Calculated properties

With r2SCAN meta-GGA, we obtain for CsKH2Br4 [I422, tetragonal] a ρ of 3.209 g/cm3, a nearest-neighbor distance averaged over all atoms of 2.182 Å, a length of lattice vector a of 7.596 Å, a lattice parameter c of 8.853 Å, a mean bond length at the K site for 8-fold coordination of 3.616 Å and a mean bond length at the Cs site for 8-fold coordination of 3.616 Å.

With r2SCAN meta-GGA, we obtain for a (11-20)-oriented surface of CaRhSb2 [R3m, rhombohedral] (6.4 Å film) a surface energy σ of 0.78 J/m2.

With HSE06 hybrid DFT, we obtain for the neutral silver self-interstitial in Ag3VS3Se [R3m, rhombohedral] (32-atom cell, from the pure elements) (remark: doubtful: it includes the strain energy of another functional's geometry) a defect formation energy of 0.58 eV.

With DFT (PBEsol), we obtain for a neutral indium vacancy (site 1 of 5) in ordered In0.625Al0.375Sb [Cm, monoclinic] (48-atom cell, from the pure elements) a defect formation energy of 2.03 eV.

With HISS, we obtain for a (100)-oriented surface of AgCu4Al2 [I4/mmm, tetragonal] (6.0 Å film) (remark: doubtful: the cells may differ in a second way, such as a distortion that only some of them made, so their differences needn't come from the stated change) a workfunction of 3.88 eV.

With r²SCAN+D3(BJ), we obtain for Sr4SeSI4 [C2/m, monoclinic] (remark: doubtful) a conduction-band effective mass of 0.59 m0.

Calculations on a neutral sulfur vacancy (site 1 of 4) in W2S2SeTe [P3m1, trigonal] (36-atom cell, from the pure elements) with DFT-LDA (remark: doubtful: it includes the strain energy of another functional's geometry) yield a defect formation energy of 4.15 eV.

Calculations on a neutral chromium vacancy in CrNi7 [Fm-3m, cubic] (32-atom cell, Ni-rich) with PET-OMat-S (machine-learned potential) yield a defect formation energy of 1.23 eV.

With OFR2, we obtain for Nb6Mo5Rh [Immm] (remark: doubtful: it includes the strain energy of another functional's geometry) a ΔHf of -0.19 eV/atom.

Calculations on a neutral oxygen vacancy (site 1 of 3) in Ti4O [Pmmm, orthorhombic] (30-atom cell, Ti-rich) with DFT (PBEsol) yield a defect formation energy of 0.00 eV.

Calculations on the (10-10) surface of Nb2Ru [P-3m1] (7.8 Å film) with DFT-LDA yield a DOS within ~0.2 eV of EF of 1.015 states/eV per atom.

With PBEsol+SOC, we obtain for a silicon substitutional on germanium (3-fold site) in UFeGe [P21/m, monoclinic] (1 in 8) (remark: doubtful) a DOS within ~0.4 eV of EF of 1.526 states/eV per atom, a net spin magnetic moment per cell of 4.902 μ_B, a maximum local spin moment of 1.167 μ_B and a magnitude of the largest atomic orbital magnetic moment of 1.205 μ_B.